[PW91] Mg14AlGa (Amm2): density of states within about 0.4 eV of the Fermi level = 0.380 states/eV per atom
[LDA] SnZr2WSe8 (P3m1, trigonal): density of states within about 0.4 eV of the Fermi level = 0.287 states/eV per atom
[r2SCAN] CoNi3Si8 (P4/mmm, tetragonal), +3.38% shear strain between [110] and [001]: density of states within about 0.4 eV of the Fermi level = 0.154 states/eV per atom
[PBE+U] CuAlSb4O12 (P2/m, monoclinic) (remark: doubtful: the average over energy may be far from the value at the Fermi level itself, and can even change the other way): density of states within about 0.4 eV of the Fermi level = 0.081 states/eV per atom